With PBEsol, we obtain for KIrTe2 (P-3m1) (remark: doubtful) a static dielectric constant κ of 14.
Calculations on Na2BeGeSe2S2 (C2) with PBEsol yield a static dielectric constant κ of 10.
Calculations on TlInBr3 (R3) with r2SCAN yield a static dielectric constant κ of 15.
Calculations on RbMgTlF4 (I4mm) (biaxially strained by +2.4% in the (001) plane) with PBEsol yield a static dielectric constant κ of 18.
With r2SCAN, we obtain for Ba4Y3BiO10 (P1) a static dielectric constant κ of 14.
Calculations on SrThCl6 (R-3) (+2.25% shear strain between [11-20] and [0001]) with r2SCAN+D4 yield a static dielectric constant κ of 7.
Calculations on LiAgF2 (P6_3/mmc) with r2SCAN yield a static dielectric constant κ of 12.
With PBEsol, we obtain for ScAsS3 (R3c) a static dielectric constant κ of 19.
Calculations on Zn2ScAl3O8 (R-3m) with r2SCAN+D3(BJ)-ATM yield a static dielectric constant κ of 10.
Calculations on ordered Mg0.75Cd0.25O (Imm2) with PBEsol yield a static dielectric constant κ of 10.
With r2SCAN, we obtain for Cs2CaH2F2 (I4/mmm) (4 GPa) a static dielectric constant κ of 7.
Calculations on Li7TaO6 (R3) (-2.25% biaxial strain in the (11-20) plane, other dimensions held) with r2SCAN yield a static dielectric constant κ of 11.
Calculations on Ba2ZrPbO6 (I4/m) with PBEsol yield a static dielectric constant κ of 32.
Calculations on vacancy-ordered double perovskite rubidium hexachlorostannate with PBEsol yield a static dielectric constant κ of 8.
With PBEsol, we obtain for Ba2Ag5LaSe5S (Cm) (-1% biaxial strain in the (010) plane) a static dielectric constant κ of 16.
Calculations on lithium platinate (Li2PtO3) (C2/m) with PBEsol yield a static dielectric constant κ of 19.
With PBEsol, we obtain for calcium indate (CaIn2O4) (P2_1/m) a static dielectric constant κ of 14.
Calculations on Li2CdPbO4 (I-42m) with PBEsol (remark: doubtful) yield a static dielectric constant κ of 12.
Calculations on YAuO2 (R-3m) with PBEsol yield a static dielectric constant κ of 12.
Calculations on Mg4STe3 (Cm) (+1% biaxial strain in the (001) plane) with r2SCAN yield a static dielectric constant κ of 7.
With r2SCAN+D3(BJ)-ATM, we obtain for RbSc2F7 (Cmmm) a static dielectric constant κ of 8.
With r2SCAN+D4, we obtain for Bi3O4Cl (P4/mmm) (with the lattice vectors of Bi3O4Br) a static dielectric constant κ of 44.
With PBEsol, we obtain for InGaAl2N4 (Pmm2) a static dielectric constant κ of 10.
Calculations on Pb2LaTaO6 (R-3) with PBEsol yield a static dielectric constant κ of 136.